{"formula": "Sc2Au4ZnAl", "sg": "R-3m", "xc": "DFT (r2SCAN)", "permittivity at 633 nm (ε1)": -8.7, "permittivity at 633 nm (ε2)": 8.2}
{"formula": "Zr₄ZnO₂", "sg": "Cmcm, #63", "xc": "DFT (r2SCAN)", "permittivity at 633 nm (ε1)": -0.06, "permittivity at 633 nm (ε2)": 19}
{"formula": "Zr6AlO", "sg": "R-3", "xc": "DFT (r2SCAN)", "permittivity at 633 nm (ε1)": -0.63, "permittivity at 633 nm (ε2)": 22}
{"formula": "Au₈Al₂Ge", "sg": "C2/m, #12", "xc": "DFT (r2SCAN)", "permittivity at 633 nm (ε1)": -21, "permittivity at 633 nm (ε2)": 21}
{"formula": "NiAu5Ga4", "sg": "C2/m", "xc": "DFT (r2SCAN)", "permittivity at 633 nm (ε1)": -12, "permittivity at 633 nm (ε2)": 19}
{"formula": "Y2Pt4SnGe3", "sg": "P-4m2", "xc": "DFT (r2SCAN)", "permittivity at 633 nm (ε1)": -4.1, "permittivity at 633 nm (ε2)": 15}
{"formula": "Zn₅Ga₃", "sg": "Cmmm, #65", "xc": "DFT (r2SCAN)", "permittivity at 633 nm (ε1)": -35, "permittivity at 633 nm (ε2)": 29}
{"formula": "Sc5Ni2Ga5", "sg": "C2/m", "xc": "DFT (r2SCAN)", "permittivity at 633 nm (ε1)": 4.0, "permittivity at 633 nm (ε2)": 19}